1. HfSnO4 in Pnc2: r²SCAN E_mix (ref. SnO2 and HfO2, both Pbcn) 13.97 meV atom⁻¹
2. Sn3HfO8 in P2: OFR2 (remark: doubtful: it includes the strain energy of another functional's geometry) E_mix (ref. SnO2 and HfO2, both Pbcn) 9.509 meV atom⁻¹